Task: estimate the r²SCAN+rVV10 result for monoclinic (P21/c) Hf0.5Zr0.5O2 with Mg on 3.12% of the cation sites and compensating vacancies on 1.56% of the O sites (clamped to the polar phase's (111) plane at -2% biaxial strain, in its own lowest orientation, one quasi-random Zr16Hf15MgO63 cell) (remark: the monoclinic phase is strongly distorted).
Answer: effective CN of O 3.3 and mean bond length at O sites 2.120 Å

Q: What does r²SCAN+rVV10 give for tetragonal (P42/nmc) ZrO₂ co-doped with Ga on 3.12% and Sc on 3.12% of the cation sites, with compensating vacancies on 1.56% of the O sites (stress-free, one quasi-random Zr30GaScO63 cell)?
A: The effective CN of O is 3.3 and the mean bond length at O sites is 2.145 Å.

Task: estimate the r²SCAN+rVV10 result for antipolar orthorhombic (Pbca) HfO2 with La on 6.25% of the cation sites, Al on 6.25% of the cation sites and compensating vacancies on 3.12% of the O sites (stress-free, one quasi-random Hf28La2Al2O62 cell).
Answer: effective CN of O 3.3 and mean bond length at O sites 2.115 Å

Task: estimate the r²SCAN+rVV10 result for monoclinic P21/c Hf₀.₅Zr₀.₅O₂ with 3.12% cation-site Ca doping and 1.56% of O sites vacant for charge compensation (clamped to the polar phase's (111) plane at +3% biaxial strain, in its own lowest orientation, one quasi-random Zr16Hf15CaO63 cell).
Answer: effective CN of O 3.4 and mean bond length at O sites 2.135 Å

Q: What does r²SCAN+rVV10 give for polar o-Hf₀.₅Zr₀.₅O₂ with 6.25% of the cations replaced by Gd and 1.56% of the O sites left vacant as compensation (clamped to the polar phase's (111) plane at +1% biaxial strain, in its own lowest orientation, one quasi-random Hf15Zr15Gd2O63 cell)?
A: The effective CN of O is 3.4 and the mean bond length at O sites is 2.147 Å.

Task: estimate the r²SCAN+rVV10 result for ZrO₂:Gd,Ge (P21/c monoclinic), Gd on 6.25% and Ge on 3.12% of cation sites, compensating vacancies on 1.56% of O sites (stress-free, one quasi-random Zr29Gd2GeO63 cell).
Answer: effective CN of O 3.3 and mean bond length at O sites 2.130 Å

Q: What does r²SCAN+rVV10 give for Ge-doped antipolar orthorhombic Pbca Hf₀.₅Zr₀.₅O₂ with 6.25% of the cation sites occupied by Ge (clamped to the polar phase's (111) plane at -1% biaxial strain, in its own lowest orientation, one quasi-random Hf15Zr15Ge2O64 cell)?
A: The effective CN of O is 3.4 and the mean bond length at O sites is 2.119 Å.

Task: estimate the r²SCAN+rVV10 result for polar Pca2₁ HfO₂ with cation-site fractions of 6.25% In and 6.25% Ta (stress-free, one quasi-random Hf28In2Ta2O64 cell).
Answer: effective CN of O 3.4 and mean bond length at O sites 2.125 Å

Task: estimate the r²SCAN+rVV10 result for polar Pca2₁ ZrO₂ with cation-site fractions of 12.5% Al and 12.5% Ta (stress-free, one quasi-random Zr24Al4Ta4O64 cell).
Answer: effective CN of O 3.0 and mean bond length at O sites 2.079 Å

Q: What does r²SCAN+rVV10 give for monoclinic P21/c Hf₀.₅Zr₀.₅O₂ with 3.12% cation-site Ba doping and 1.56% of O sites vacant for charge compensation (clamped to the polar phase's (001) plane at -2% biaxial strain, in its own lowest orientation, one quasi-random Zr16Hf15BaO63 cell)?
A: The effective CN of O is 3.3 and the mean bond length at O sites is 2.115 Å.

Q: What does r²SCAN+rVV10 give for monoclinic (P21/c) ZrO2 with Al on 3.12% of the cation sites, Gd on 3.12% of the cation sites and compensating vacancies on 1.56% of the O sites (stress-free, one quasi-random Zr30AlGdO63 cell)?
A: The effective CN of O is 3.4 and the mean bond length at O sites is 2.133 Å.

Task: estimate the r²SCAN+rVV10 result for monoclinic P21/c Hf₀.₅Zr₀.₅O₂ with 6.25% cation-site Ga doping and 1.56% of O sites vacant for charge compensation (clamped to the polar phase's (001) plane at -2% biaxial strain, in its own lowest orientation, one quasi-random Hf15Zr15Ga2O63 cell).
Answer: effective CN of O 3.3 and mean bond length at O sites 2.104 Å

Q: What does r²SCAN+rVV10 give for Hf₀.₅Zr₀.₅O₂ in the antipolar Pbca phase with Al substituting on 6.25% of cation sites and O-site vacancies on 1.56% (compensating) plus 1.56% (uncompensated) of O sites (stress-free, one quasi-random Hf15Zr15Al2O62 cell)?
A: The effective CN of O is 3.3 and the mean bond length at O sites is 2.115 Å.

Task: estimate the r²SCAN+rVV10 result for monoclinic P21/c Hf₀.₅Zr₀.₅O₂ with 12.5% cation-site Sb doping and 3.12% of O sites vacant for charge compensation (stress-free, one quasi-random Hf14Zr14Sb4O62 cell).
Answer: effective CN of O 3.3 and mean bond length at O sites 2.127 Å

Task: estimate the r²SCAN+rVV10 result for Y-doped layered hexagonal Zn₀.₆₇Mg₀.₃₃O with charge-compensating cation vacancies (Y on 8.33%, vacancies on 4.17% of cation sites), layers held flat (stress-free, one quasi-random Zn26Mg16Y4O48 cell).
Answer: effective CN of O 4.5 and mean bond length at O sites 2.047 Å

Q: What does r²SCAN+rVV10 give for zinc blende Ga0.75Sc0.25N with O on 6.25% of the anion sites and compensating vacancies on 2.08% of the cation sites (stress-free, one quasi-random Ga35Sc12N45O3 cell)?
A: The effective CN of O is 3.0 and the mean bond length at O sites is 1.942 Å.

Q: What does r²SCAN+rVV10 give for polar Pca2₁ ZrO₂ with cation-site fractions of 12.5% Y and 12.5% Ta (stress-free, one quasi-random Zr24Y4Ta4O64 cell)?
A: The effective CN of O is 3.3 and the mean bond length at O sites is 2.137 Å.

Task: estimate the r²SCAN+rVV10 result for co-substituted layered hexagonal GaN (no buckling allowed) with Be at a cation fraction of 8.33% and O at an anion fraction of 8.33% (stress-free, one quasi-random Ga44Be4N44O4 cell).
Answer: effective CN of O 2.4 and mean bond length at O sites 1.793 Å

Task: estimate the r²SCAN+rVV10 result for antipolar orthorhombic Pbca Hf₀.₅Zr₀.₅O₂ with a samarium cation fraction of 12.5% and a compensating oxygen-vacancy concentration of 3.12% of O sites (stress-free, one quasi-random Hf14Zr14Sm4O62 cell).
Answer: effective CN of O 3.3 and mean bond length at O sites 2.147 Å

Task: estimate the r²SCAN+rVV10 result for gallium and tantalum co-doped ZrO₂, antipolar orthorhombic phase (Pbca), at 12.5% and 12.5% of cation sites, respectively (stress-free, one quasi-random Zr24Ga4Ta4O64 cell).
Answer: effective CN of O 3.3 and mean bond length at O sites 2.113 Å

Q: What does r²SCAN+rVV10 give for m-phase ZrO₂ (P21/c) containing scandium at 6.25% and tantalum at 6.25% of all cations (stress-free, one quasi-random Zr28Sc2Ta2O64 cell)?
A: The effective CN of O is 3.4 and the mean bond length at O sites is 2.134 Å.

Task: estimate the r²SCAN+rVV10 result for the tetragonal (P42/nmc) phase of Hf₀.₅Zr₀.₅O₂ doped with La on 6.25% of cation sites, with 1.56% of the O sites vacant for charge compensation (clamped to the polar phase's (111) plane at -1% biaxial strain, in its own lowest orientation, one quasi-random Hf15Zr15La2O63 cell) (remark: the tetragonal cell is distorted, and is tetragonal only on average).
Answer: effective CN of O 3.3 and mean bond length at O sites 2.145 Å

Task: estimate the r²SCAN+rVV10 result for antipolar orthorhombic Pbca Hf₀.₅Zr₀.₅O₂ with an ytterbium cation fraction of 12.5% and a compensating oxygen-vacancy concentration of 3.12% of O sites (stress-free, one quasi-random Hf14Zr14Yb4O62 cell).
Answer: effective CN of O 3.4 and mean bond length at O sites 2.142 Å

Task: estimate the r²SCAN+rVV10 result for m-phase ZrO₂ (P21/c) containing gallium at 6.25% and niobium at 6.25% of all cations (stress-free, one quasi-random Zr28Ga2Nb2O64 cell).
Answer: effective CN of O 3.3 and mean bond length at O sites 2.122 Å

Task: estimate the r²SCAN+rVV10 result for La,Ge-codoped polar orthorhombic (Pca2_1) ZrO₂ with La on 12.5% and Ge on 6.25% of the cation sites and compensating vacancies on 3.12% of the O sites (stress-free, one quasi-random Zr26La4Ge2O62 cell) (remark: the polar phase is strongly distorted; a more distorted form of the stress-free polar phase is lower).
Answer: effective CN of O 2.9 and mean bond length at O sites 2.109 Å

Q: What does r²SCAN+rVV10 give for tetragonal (P42/nmc) Hf0.5Zr0.5O2 with Sr on 6.25% of the cation sites and compensating vacancies on 3.12% of the O sites (clamped to the polar phase's (111) plane at +2% biaxial strain, in its own lowest orientation, one quasi-random Hf15Zr15Sr2O62 cell) (remark: the tetragonal cell is distorted, and is tetragonal only on average)?
A: The effective CN of O is 3.4 and the mean bond length at O sites is 2.154 Å.

Task: estimate the r²SCAN+rVV10 result for wurtzite ZnO with Li on 8.33% of the cation sites and Sc on 8.33% of the cation sites (stress-free, one quasi-random Zn40Li4Sc4O48 cell).
Answer: effective CN of O 4.0 and mean bond length at O sites 1.971 Å

Task: estimate the r²SCAN+rVV10 result for Al,Sc-codoped polar orthorhombic (Pca2_1) HfO₂ with Al on 3.12% and Sc on 3.12% of the cation sites and compensating vacancies on 1.56% of the O sites (stress-free, one quasi-random Hf30AlScO63 cell).
Answer: effective CN of O 3.4 and mean bond length at O sites 2.117 Å

Task: estimate the r²SCAN+rVV10 result for tetragonal (P42/nmc) Hf0.5Zr0.5O2 with La on 6.25% of the cation sites, compensating vacancies on 1.56% of the O sites and uncompensated vacancies on 1.56% of the O sites (stress-free, one quasi-random Hf15Zr15La2O62 cell) (remark: the tetragonal cell is distorted, and is tetragonal only on average).
Answer: effective CN of O 3.3 and mean bond length at O sites 2.151 Å

Q: What does r²SCAN+rVV10 give for Al/Ta co-doped orthorhombic Pbcn HfO₂ with 3.12% Al and 3.12% Ta on the cation sites (stress-free, one quasi-random Hf30AlTaO64 cell)?
A: The effective CN of O is 2.9 and the mean bond length at O sites is 2.071 Å.

Q: What does r²SCAN+rVV10 give for polar o-Hf₀.₅Zr₀.₅O₂ with 6.25% of the cations replaced by Lu and 1.56% of the O sites left vacant as compensation (stress-free, one quasi-random Hf15Zr15Lu2O63 cell)?
A: The effective CN of O is 3.4 and the mean bond length at O sites is 2.139 Å.

Task: estimate the r²SCAN+rVV10 result for Nb-doped polar orthorhombic (Pca2_1) Hf₀.₅Zr₀.₅O₂ with Nb on 12.5% of the cation sites and compensating vacancies on 3.12% of the cation sites (stress-free, one quasi-random Zr14Hf13Nb4O64 cell).
Answer: effective CN of O 3.2 and mean bond length at O sites 2.114 Å